Calculated properties

Crystal  Symmetry  Functional  Average volume per atom [Å^3/atom]
Mo2RhCo  P4/mmm  SevenNet-l3i5 (machine-learned potential)  13.8